DFT results

According to GGA-PBEsol, aluminum replacing scandium in yttrium scandium indium nitride (YScInN₃) (space group I4mm, tetragonal) (1-in-5 replacement) (remark: doubtful: it includes the strain energy of another functional's geometry) has a substitution energy of 2.54 eV.